Computed values

| formula | space group | case | method | result |
|---|---|---|---|---|
| tetragonal ordered Mg0.8Zn0.2O | I4/m | +1.5% biaxial strain parallel to (100) | HSE06+BSE | refractive index at 589 nm including excitonic effects 1.895 |
| Cd2BeSeTe2 | P3m1 | - | r2SCAN | density ρ 5.471 g/cm3; mean nearest-neighbour distance 2.536 Å; a 4.313 Å; c-axis length 10.70 Å; ⟨dNN⟩ (Be site, 4-fold coordination) 2.499 Å |
| rhombohedral CaBi2HfO6 | R3 | at 6 gigapascals | AM05 | atomic volume 14.1 Å3/atom |
| tetragonal TiPtAl2 | P4/mmm | - | LDA | N(E) within ~0.2 eV of EF 0.504 states/eV per atom; average band velocity magnitude at EF 4.737 10⁵ m/s |